First-principles data

At the rev-vdW-DF2 level, the reaction Ta(CH3O)5(g) + 4 [AlCl3]2(g) + 7 H2(g) → Al3Ta(s) + 5 Al(CH3O)Cl2(g) + 14 HCl(g) (remark: this method missed its lab check, putting depositions too far uphill) shows an electronic reaction energy of 17.64 eV, a reaction free energy with each gas at 1 bar (200 °C) of 12.08 eV, a reaction free energy with each gas at 1 bar (300 °C) of 10.95 eV and a reaction free energy with each gas at 1 bar (400 °C) of 9.85 eV.
At the r2SCAN+rVV10//rev-vdW-DF2 level, niobium silicide (Nb₅Si₃) (space group No. 140) shows a harmonic enthalpy of formation at 298 K of -0.750 eV/atom.
At the ωB97M-V//r2SCAN+rVV10 level, tricarbonyl(trimethylenemethane)ruthenium adsorbed on a full inhibitor layer of aniline (bound by aniline → C6H6N* + H*; 1.4 per nm²) on dried a-SiO₂ with strained, exposed Si sites and 1.4 free OH/nm² (1.45 nm² cell) (remark: not checked against measurements; one patch of a glass that a learned potential made; the slab has a lower form) shows a molecular adsorption energy (negative if bound) of -0.71 eV.
According to rev-vdW-DF2, H2 adsorbed on Ru(0001) precovered with 0.6 cymene per nm² (1.59 nm² cell, cymene: p-cymene) (remark: this method missed its lab check on clean surfaces; it may split as it lands; the clean surface's cell may differ in width) has a change in adsorption energy from the clean surface (positive if weaker) of 0.04 eV.
According to r2SCAN + a Boltzmann size-effect model, LuSi (space group Cmcm) ((110) top surface, current along [001], single crystal with fully diffuse surfaces) (remark: not checked against measurements; its bulk resistivity comes from a calculation that missed its lab check) has a thin-film resistivity at 295 K (5 nm thick) of 12.7 μΩ cm, a thin-film resistivity at 295 K (10 nm thick) of 10.9 μΩ cm and a thin-film resistivity at 295 K (20 nm thick) of 10.0 μΩ cm.
According to transition-state theory on rev-vdW-DF2//r2SCAN+rVV10, the reaction Mo(CO)6 → Mo(CO)5* + CO* at a full inhibitor layer of butanal (bound by butanal → C4H7O* + ½ H2; 5.9 per nm²) on bare molybdenum(110) (1.54 nm² cell, gas at 10 Pa) (remark: not checked against measurements; from a constrained structure, not a true saddle; the final products' energy is unknown; with estimated vibrations) has a log10 of the net rate per site in s⁻¹, ignoring competing reactions (150 °C) of -58.4, a log10 of the net rate per site in s⁻¹, ignoring competing reactions (250 °C) of -47.9 and a log10 of the net rate per site in s⁻¹, ignoring competing reactions (350 °C) of -40.8.
At the DFT (r2SCAN) level, a vacancy of Zr in monoclinic ZrO2 (space group P21/c) (net spin 0 μB at charge 0 and 1 μB at charge -1) (remark: a lower electronic state was found; one vibration describes it poorly; the host also self-traps holes; such barriers missed their lab check, and real ones can be far lower) shows a classical capture barrier from the configuration-coordinate curves (hole capture at charge -1) of 0.11 eV.
According to r2SCAN+rVV10, rutile TiO2 with 2 Er for Ti and 1 O vacancy in 12 formula units (lowest arrangement found, stress-free, space group Pm, the ideal rutile cell's axes a ≤ b) (remark: not checked against measurements; the rutile cell can't hold a distortion that may lower it; functionals disagree on whether it's polar; the cell is polar, so this may be a frozen ferroelectric's response; its symmetry isn't settled; undoped rutile TiO2 comes out much too soft; includes local shifts around the defects) has an ionic polarization from formal charges of 8.3 μC/cm².
At the CCSD(T)//ωB97X-D3(BJ) level, the gas-phase dissociative electron attachment e⁻ + CrOF3 → CrOF2⁻ + F (remark: not checked against measurements; some of this molecule's thresholds have a large triples correction) shows a thermochemical threshold energy at 0 K of 1.45 eV.
At the a collision-limit estimate on CCSD(T)//PBE0-D3(BJ) level, the gas-phase reaction TiCl2(OiPr)2 → TiCl(OiPr)2 + Cl (remark: not checked against measurements) shows a log10 of an upper bound on the high-pressure rate constant in s⁻¹ (200 °C) of -27.5, a log10 of an upper bound on the high-pressure rate constant in s⁻¹ (300 °C) of -19.7 and a log10 of an upper bound on the high-pressure rate constant in s⁻¹ (400 °C) of -14.2.
According to ωB97M-V/SMD//B3LYP-D4, the breaking of the In-O bond in a cluster model of In₂O₃, In(OH)F(H₂O)-OIn(OH)₂(H₂O), on reaction with H₃PO₄ in the aqueous phase (3 further explicit waters, etchant at 1 mol/L, a path on which the metal first binds the new group) (remark: this method missed its lab check; the metal has fewer neighbors than in many solids, so may react far more easily than its film; the metal may hold too few waters; ωB97M-V's barriers on metals are below measured ones; forms with a further bridge, which can be much lower, were left out) has a gas-phase electronic part of the Gibbs energy barrier at 25 °C of 86.6 kJ/mol, a continuum solvation part of the Gibbs energy barrier at 25 °C of -39.4 kJ/mol, a zero-point part of the Gibbs energy barrier at 25 °C of -2.2 kJ/mol, a thermal enthalpy part of the Gibbs energy barrier at 25 °C of -2.4 kJ/mol and an entropic (-TΔS) part of the Gibbs energy barrier at 25 °C of 4.4 kJ/mol.
At the r2SCAN on r2SCAN+rVV10 geometries level, intact adsorbed TiCl4 on bare, unpassivated (101̄0) AlN (coverage 1.08 per nm²) (remark: partly dissociated, with a bond stretched by over 18%) shows a shift of the vacuum level by the adsorbate (relative to the adsorbate-free surface) of 0.62 eV.